DFT results

[DFT (r2SCAN)] added carbon atom in amorphous Ti35Si22N43, no ZPVE, mean of per-cell values (remark: not checked against measurements; a most stable site has a host atom moved to another place, and a lower one may have been missed; a site's energy may be too low, if the glass itself settled; a cell of the glass isn't fully settled; a learned potential made the glass): ΔE_sol per atom at the most stable site, referenced to diamond = -0.38 eV
[PBEsol on rescaled r²SCAN geometries] added fluorine atom in amorphous Ta50C25N25, single structural model, most stable position, neighboring tantalum atoms at 2.12, 2.16 and 2.52 Å, no zero-point correction (remark: not checked against measurements; a site's energy may be too low, if the glass itself settled; a most stable site has a host atom moved to another place, and a lower one may have been missed; a learned potential made the glass): solution energy E_sol at the lowest-energy site (per atom, referenced to F2 gas) = -4.00 eV